Relaxed structures from a DFT study of an O vacancy holding one H in amorphous In-Mg oxide (In:Mg = 5:1)

They can include metastable forms and reference structures, such as a clean host or a free molecule. Learned potentials proposed many of the starting structures, and made any amorphous part.

A periodic cell (HIn50Mg10O84, charge +1), relaxed in r2SCAN:
145
Lattice="12.3236 0 0 0 12.3236 0 0 0 12.3236" pbc="T T T"
In 6.181 5.049 0.082
O 4.175 5.583 0.091
O 6.41 7.205 0.188
O 8.848 1.674 0.419
O 11.287 6.537 0.392
In 1.069 6.628 0.386
O 9.317 8.726 0.625
O 10.769 11.435 0.648
O 3.356 2.876 0.78
O 12.017 3.318 1.135
In 11.794 0.879 1.311
O 2.042 10.23 1.441
O 6.452 3.519 1.501
In 12.08 9.818 1.641
O 4.109 0.317 1.655
O 1.513 1.227 1.667
O 4.117 7.784 1.695
Mg 6.013 11.808 1.747
O 9.204 5.08 1.766
O 8.237 11.624 1.933
O 1.639 5.382 1.959
In 10.032 7.12 2.121
O 0.735 7.891 2.054
Mg 6.096 7.897 2.108
In 1.693 3.28 2.244
In 3.677 5.797 2.311
O 6.232 9.892 2.369
In 4.755 2.292 2.475
In 8.534 9.699 2.545
In 8.632 1.196 2.746
In 2.607 8.729 2.85
O 0.171 11.525 2.764
In 2.378 11.898 2.774
In 10.905 3.86 2.857
O 8.029 7.616 2.921
O 6.475 1.131 2.962
O 10.749 1.413 2.999
O 5.824 5.925 3.022
O 10.59 9.026 3.047
In 7.602 4.552 3.158
O 3.585 3.901 3.261
O 11.068 5.94 3.554
Mg 0.772 6.372 3.596
O 9.064 3.167 3.701
H 5.561 5.376 3.788
O 0.409 3.555 3.917
O 3.517 10.433 3.957
O 2.892 6.865 4.091
In 11.797 0.165 4.443
In 5.637 10.033 4.424
O 1.154 8.929 4.473
O 6.192 3.686 4.641
O 7.922 9.796 4.598
O 4.249 1.698 4.719
O 8.486 0.708 4.896
O 1.606 12.279 4.9
O 8.332 5.606 5.036
In 8.032 7.759 5.08
In 11.48 9.142 5.069
In 6.357 1.483 5.168
Mg 4.05 3.748 5.203
In 4.638 7.398 5.32
O 10.715 10.996 5.398
In 9.565 2.413 5.647
In 10.474 5.923 5.677
O 0.385 6.091 5.665
In 2.226 10.331 5.746
O 6.172 11.672 5.75
O 11.477 1.533 5.954
In 0.559 3.962 5.995
O 9.995 7.911 6.04
In 8.646 11.136 6
In 2.765 1.187 6.185
O 4.645 5.426 6.196
Mg 1.652 7.484 6.25
O 10.769 4.013 6.324
O 2.46 3.259 6.408
In 6.803 4.845 6.354
O 6.599 7.229 6.524
O 3.356 8.662 6.508
O 7.73 2.644 6.706
O 0.534 9.164 6.843
O 3.16 11.658 7.205
O 5.054 1.685 7.485
O 8.174 9.6 7.53
In 5.243 11.875 7.624
O 9.455 12.113 7.664
In 11.47 0.7 7.847
O 1.358 1.244 7.985
O 2.468 6.723 8.003
O 9.567 5.8 8.071
Mg 9.386 7.971 8.148
In 6.411 8.578 8.136
Mg 4.303 5.708 8.212
In 8.147 1.286 8.28
O 0.438 4.206 8.349
Mg 10.75 4.158 8.421
O 6.365 4.763 8.415
O 10.206 2.219 8.624
Mg 2.045 3.013 8.556
In 3.373 8.614 8.655
O 5.045 10.024 8.667
In 12.289 9.385 8.774
O 6.891 12.012 8.919
O 12.238 11.514 9.035
In 5.503 2.917 9.096
O 3.629 4.103 9.146
Mg 8.742 10.772 9.151
In 2.164 12.064 9.245
In 1.124 5.939 9.303
O 7.68 7.626 9.378
In 8.04 5.562 9.467
O 4.801 7.299 9.459
O 10.243 9.309 9.459
O 1.984 9.878 9.455
O 12.12 7.43 9.575
O 7.65 2.273 10.012
O 4.002 0.259 10.299
O 9.605 12.145 10.439
O 10.704 3.939 10.633
In 5.636 11.19 10.628
In 9.745 1.975 10.741
O 2.009 2.405 10.652
O 7.598 10.21 10.934
O 9.316 6.72 10.951
In 11.661 11.558 11.055
O 5.363 3.272 11.158
O 1.359 5.065 11.219
In 10.88 8.076 11.181
In 3.328 4.002 11.281
O 7.857 4.563 11.337
In 0.242 3.243 11.394
In 7.878 8.227 11.438
O 1.543 11.872 11.368
O 11.644 1.358 11.522
O 2.312 7.734 11.458
O 4.363 9.751 11.52
In 4.407 7.66 11.718
In 2.213 9.857 11.688
O 12.274 9.536 11.781
In 6.91 2.159 12.047
In 9.796 5.066 12.108
O 6.481 0.1 12.204
In 2.952 0.96 12.165
In 8.633 11.673 12.225

A periodic cell (HIn50Mg10O84, charge +1), relaxed in HSE06:
145
Lattice="12.3236 0 0 0 12.3236 0 0 0 12.3236" pbc="T T T"
In 6.18 5.045 0.072
O 4.182 5.571 0.084
O 6.403 7.208 0.172
O 8.825 1.658 0.419
In 1.06 6.623 0.398
O 11.282 6.554 0.389
O 9.291 8.718 0.637
O 10.784 11.44 0.657
O 3.352 2.862 0.773
O 12.045 3.317 1.161
In 11.811 0.866 1.331
O 2.05 10.225 1.443
O 6.457 3.512 1.472
In 12.087 9.819 1.644
O 4.106 0.324 1.669
O 1.519 1.225 1.693
O 9.203 5.089 1.749
O 4.121 7.778 1.695
Mg 6.015 11.811 1.749
O 8.243 11.613 1.923
O 1.653 5.383 1.961
In 10.023 7.126 2.116
O 0.743 7.897 2.055
Mg 6.097 7.903 2.101
In 1.697 3.281 2.256
In 3.684 5.798 2.306
O 6.23 9.901 2.385
In 4.759 2.289 2.462
In 8.533 9.699 2.554
In 8.644 1.179 2.734
In 2.61 8.724 2.847
O 0.187 11.509 2.78
In 2.379 11.885 2.776
In 10.918 3.872 2.851
O 8.033 7.63 2.93
O 6.483 1.146 2.951
O 10.751 1.382 3.002
O 5.844 5.904 2.978
O 10.594 9.021 3.036
In 7.611 4.529 3.146
O 3.597 3.891 3.246
O 11.066 5.941 3.54
Mg 0.778 6.399 3.593
O 9.088 3.162 3.682
H 5.582 5.399 3.767
O 0.407 3.555 3.921
O 3.504 10.421 3.956
O 2.91 6.866 4.068
In 5.637 10.026 4.426
In 11.803 0.152 4.45
O 1.15 8.909 4.487
O 6.216 3.692 4.642
O 7.928 9.797 4.606
O 4.271 1.71 4.749
O 8.486 0.696 4.872
O 1.612 12.279 4.912
O 8.327 5.606 5.03
In 6.372 1.473 5.147
In 8.032 7.761 5.075
In 11.477 9.133 5.06
Mg 4.052 3.745 5.194
In 4.614 7.417 5.321
O 10.712 10.979 5.373
In 9.559 2.398 5.634
In 10.466 5.909 5.652
O 0.381 6.1 5.655
In 2.225 10.329 5.742
O 6.152 11.675 5.742
O 11.438 1.491 5.966
In 0.568 3.992 5.986
O 9.998 7.89 6.018
In 8.667 11.137 5.996
In 2.773 1.186 6.197
O 4.637 5.44 6.186
O 10.773 4.006 6.304
In 6.782 4.875 6.33
Mg 1.618 7.505 6.277
O 2.446 3.252 6.395
O 6.607 7.237 6.517
O 3.33 8.657 6.515
O 7.733 2.585 6.698
O 0.517 9.187 6.845
O 3.163 11.657 7.203
O 5.02 1.675 7.541
O 8.192 9.603 7.528
In 5.246 11.878 7.618
O 9.449 12.117 7.666
In 11.468 0.705 7.867
O 1.367 1.238 8.002
O 2.441 6.733 8.018
O 9.573 5.794 8.083
In 6.43 8.59 8.116
Mg 4.265 5.721 8.205
Mg 9.393 7.972 8.153
In 8.148 1.28 8.301
O 0.433 4.221 8.339
Mg 10.748 4.147 8.41
O 6.381 4.75 8.382
Mg 2.032 3.015 8.562
O 5.058 10.014 8.638
O 10.219 2.212 8.65
In 3.379 8.621 8.655
In 12.296 9.399 8.776
O 6.877 12.016 8.925
In 5.487 2.943 9.085
O 12.235 11.523 9.053
O 3.619 4.112 9.151
Mg 8.755 10.77 9.154
In 1.105 5.938 9.311
In 2.17 12.06 9.253
In 8.03 5.581 9.442
O 7.667 7.633 9.375
O 10.258 9.307 9.448
O 4.776 7.295 9.455
O 1.99 9.879 9.456
O 12.144 7.453 9.589
O 7.681 2.266 10.033
O 3.98 0.227 10.335
O 9.618 12.14 10.456
In 5.634 11.182 10.628
O 1.995 2.42 10.67
O 10.702 3.931 10.675
In 9.752 1.971 10.763
O 9.328 6.757 10.932
O 7.6 10.209 10.94
O 5.367 3.264 11.141
In 11.67 11.571 11.072
O 1.354 5.07 11.22
In 10.891 8.091 11.175
In 3.325 3.997 11.284
O 7.844 4.624 11.304
In 0.237 3.25 11.424
In 7.875 8.229 11.438
O 1.541 11.868 11.377
O 2.309 7.743 11.506
O 4.359 9.735 11.492
O 11.643 1.365 11.556
In 4.399 7.653 11.719
In 2.216 9.857 11.693
O 12.267 9.546 11.792
In 6.897 2.136 12.034
In 9.774 5.106 12.087
O 6.473 0.089 12.203
In 2.942 0.956 12.173
In 8.631 11.672 12.224

A periodic cell (HIn50Mg10O84, charge +1), relaxed in r2SCAN:
145
Lattice="12.3236 0 0 0 12.3236 0 0 0 12.3236" pbc="T T T"
O 4.332 5.635 0.148
O 11.237 6.572 0.235
O 8.887 1.714 0.4
In 1.052 6.647 0.386
In 6.341 5.25 0.61
O 9.406 8.774 0.638
O 10.859 11.472 0.621
O 6.467 7.404 0.651
O 3.35 2.949 0.795
O 12.1 3.416 1.072
In 11.84 0.946 1.246
O 1.981 10.202 1.4
O 6.484 3.324 1.497
O 4.144 0.339 1.591
O 1.548 1.26 1.618
In 12.072 9.889 1.595
O 9.098 5.24 1.685
Mg 6.054 11.821 1.739
O 1.773 5.428 1.919
O 4.126 7.798 2.025
O 0.605 7.903 2.004
O 8.351 11.671 1.961
In 10.07 7.228 2.094
In 1.729 3.308 2.203
In 4.813 2.274 2.425
In 3.794 5.739 2.51
O 6.278 9.952 2.463
In 8.642 1.368 2.602
Mg 6.185 7.825 2.594
In 10.901 3.92 2.711
O 5.939 5.8 2.693
In 8.548 9.779 2.689
O 0.197 11.611 2.748
In 2.405 11.904 2.672
O 10.813 1.611 2.905
In 2.453 8.682 2.875
O 6.506 1.036 2.999
O 10.612 9.18 3.058
O 8.227 7.721 3.152
O 3.584 3.79 3.304
In 7.56 4.735 3.368
O 11.074 5.961 3.439
O 9.104 3.385 3.69
Mg 0.815 6.022 3.656
O 0.439 3.818 3.868
O 3.467 10.413 3.853
O 2.771 6.738 4.225
In 11.901 0.374 4.373
O 1.08 9.02 4.437
In 5.564 10.154 4.388
O 8.731 0.91 4.7
O 6.296 3.573 4.676
O 5.915 8.062 4.653
O 4.349 1.599 4.796
O 7.932 10.029 4.753
O 1.678 0.086 4.868
In 11.442 9.277 5.046
In 6.481 1.516 5.101
Mg 4.111 3.62 5.18
O 8.181 5.79 5.275
In 7.98 7.97 5.354
O 10.893 11.214 5.429
In 10.473 5.984 5.467
In 9.636 2.57 5.61
In 4.369 7.129 5.602
In 2.159 10.455 5.644
O 0.331 6.07 5.678
In 8.832 11.478 5.848
O 11.585 1.719 5.939
In 0.506 3.919 6.043
O 10.131 7.926 6.038
H 5.251 10.643 6.021
Mg 1.482 7.585 6.132
O 4.772 5.181 6.18
In 2.858 1.204 6.287
O 3.166 8.737 6.261
O 2.444 3.281 6.411
O 10.703 4.177 6.374
O 6.94 0.063 6.487
In 6.889 4.595 6.475
O 7.872 2.721 6.761
O 0.479 9.255 6.819
O 3.162 11.588 7.235
O 8.042 8.558 7.449
O 4.768 1.605 7.617
O 4.983 7.388 7.723
In 5.29 11.838 7.688
O 9.499 11.984 7.737
In 11.508 0.707 7.798
O 1.374 1.242 8.004
O 2.412 6.778 7.97
Mg 4.264 5.587 8.074
In 8.059 1.175 8.209
O 9.208 5.687 8.247
Mg 9.721 7.66 8.178
In 3.367 8.698 8.331
O 0.348 4.179 8.383
Mg 10.58 4.173 8.452
O 6.198 4.663 8.458
O 10.211 2.171 8.566
Mg 2 3.024 8.614
In 6.42 8.548 8.605
In 12.267 9.405 8.766
O 4.999 10.02 8.842
O 12.266 11.515 9.003
In 5.309 2.826 9.145
O 6.92 11.885 9.082
O 3.531 4.194 9.194
In 1.03 5.968 9.221
In 2.193 12.018 9.214
O 11.846 7.362 9.332
Mg 8.815 10.811 9.289
O 10.162 9.309 9.361
O 2.005 9.792 9.424
In 7.661 5.609 9.633
O 7.689 2.27 9.957
O 6.439 7.292 10.233
O 3.998 0.212 10.295
O 9.664 12.143 10.487
O 10.622 3.982 10.619
In 9.742 1.979 10.673
O 2.015 2.495 10.677
In 5.651 11.219 10.732
O 9.108 6.885 10.795
O 7.653 10.158 10.937
In 11.738 11.621 11.03
O 5.146 2.911 11.148
In 10.78 8.153 11.137
O 1.342 5.17 11.16
In 0.219 3.343 11.321
In 3.373 4.132 11.342
O 1.583 11.886 11.34
O 11.662 1.428 11.47
O 7.676 4.58 11.479
O 2.448 7.752 11.598
O 12.277 9.538 11.625
In 2.249 9.861 11.639
In 7.761 8.264 11.687
O 4.426 9.79 11.696
In 6.924 2.255 11.987
In 9.677 5.187 12.009
In 3.01 1.067 12.08
O 6.576 0.114 12.231
In 4.478 7.784 12.228
In 8.68 11.699 12.258

A periodic cell (HIn50Mg10O84, charge +1), relaxed in HSE06:
145
Lattice="12.3236 0 0 0 12.3236 0 0 0 12.3236" pbc="T T T"
O 4.413 5.617 0.149
O 11.216 6.555 0.27
O 8.87 1.712 0.412
In 1.035 6.624 0.409
In 6.471 5.314 0.644
O 6.452 7.464 0.636
O 9.392 8.769 0.625
O 10.875 11.456 0.644
O 3.342 2.925 0.775
O 12.138 3.408 1.126
In 11.868 0.894 1.285
O 6.471 3.334 1.44
O 1.972 10.167 1.399
O 4.135 0.336 1.566
O 8.754 5.441 1.561
In 12.077 9.854 1.611
O 1.556 1.254 1.66
Mg 6.045 11.827 1.725
O 1.812 5.404 1.912
O 4.127 7.798 2.032
O 8.368 11.674 1.96
In 9.975 7.214 2.07
O 0.637 7.843 2.065
In 1.777 3.297 2.223
In 4.832 2.287 2.337
In 3.824 5.735 2.501
O 6.278 9.98 2.476
In 8.636 1.373 2.581
Mg 6.182 7.847 2.593
In 2.408 11.882 2.649
O 5.945 5.817 2.715
In 8.555 9.808 2.724
In 11.032 3.796 2.822
O 0.218 11.578 2.766
O 10.831 1.564 2.934
In 2.465 8.676 2.89
O 6.485 1.052 2.964
O 10.613 9.133 3.036
O 8.205 7.776 3.183
O 3.638 3.771 3.278
In 7.565 4.749 3.38
O 10.997 5.879 3.361
O 9.137 3.405 3.622
Mg 0.795 6.123 3.571
O 3.451 10.416 3.84
O 0.519 3.796 3.911
O 2.794 6.741 4.208
In 11.907 0.317 4.402
O 1.078 9.03 4.445
In 5.551 10.159 4.38
O 8.67 0.945 4.676
O 6.345 3.551 4.684
O 5.898 8.086 4.671
O 7.92 10.054 4.778
O 1.667 0.079 4.904
O 4.341 1.601 4.851
In 11.433 9.249 5.035
In 6.451 1.491 5.058
Mg 4.115 3.606 5.169
O 8.173 5.787 5.271
O 10.814 11.159 5.344
In 10.45 5.97 5.411
In 7.968 7.984 5.35
In 9.63 2.569 5.59
O 0.307 6.134 5.589
In 4.361 7.127 5.594
In 2.165 10.463 5.637
In 8.811 11.524 5.845
O 11.493 1.624 5.953
O 10.124 7.898 6.006
H 5.228 10.776 5.953
In 0.569 4.048 6.056
Mg 1.465 7.617 6.124
O 4.781 5.178 6.16
In 2.842 1.21 6.312
O 10.751 4.171 6.314
O 3.159 8.742 6.25
O 2.447 3.291 6.424
O 6.93 0.122 6.513
In 6.893 4.575 6.466
O 7.946 2.762 6.809
O 0.455 9.27 6.817
O 3.155 11.587 7.243
O 8.019 8.494 7.429
O 4.719 1.602 7.669
O 4.949 7.386 7.719
In 5.283 11.867 7.711
O 9.489 12.005 7.736
In 11.512 0.725 7.84
O 1.374 1.244 8.033
Mg 4.245 5.588 8.048
O 2.385 6.79 7.965
In 8.061 1.188 8.224
Mg 9.704 7.656 8.157
O 0.368 4.239 8.349
O 9.254 5.68 8.259
In 3.356 8.712 8.311
Mg 10.607 4.166 8.438
O 6.208 4.662 8.44
O 10.265 2.183 8.623
Mg 1.988 3.034 8.638
In 6.401 8.535 8.572
In 12.255 9.407 8.759
O 5.008 10.014 8.798
O 12.257 11.513 9.027
In 5.277 2.87 9.125
O 6.912 11.892 9.088
O 3.525 4.225 9.211
In 2.186 11.997 9.215
In 1.053 5.984 9.264
O 10.159 9.292 9.342
Mg 8.831 10.827 9.306
O 11.896 7.387 9.39
O 1.994 9.777 9.424
In 7.685 5.612 9.606
O 7.744 2.244 9.981
O 6.501 7.296 10.187
O 3.975 0.148 10.304
O 9.69 12.134 10.516
In 9.771 1.975 10.704
O 2.012 2.51 10.689
O 10.653 3.972 10.685
In 5.654 11.201 10.733
O 9.124 6.884 10.803
O 7.662 10.17 10.944
O 5.111 2.823 11.114
In 10.782 8.143 11.145
In 11.749 11.614 11.061
O 1.351 5.16 11.181
O 1.582 11.868 11.35
In 0.234 3.332 11.387
In 3.409 4.138 11.361
O 7.666 4.572 11.418
O 11.674 1.42 11.531
O 2.43 7.736 11.646
O 4.414 9.749 11.646
In 2.245 9.842 11.638
In 7.768 8.269 11.666
O 12.264 9.521 11.667
In 3.021 1.058 12.048
In 6.92 2.262 11.956
In 9.65 5.191 12.01
O 6.577 0.107 12.223
In 4.46 7.768 12.253
In 8.674 11.701 12.261
